Computed values

Formula	Space group	Functional	Energy of mixing ΔE_mix (reference states: CdTe and HgTe, both in space group P63mc) [meV/atom]
Cd5HgTe6	#157	r2SCAN0	0.750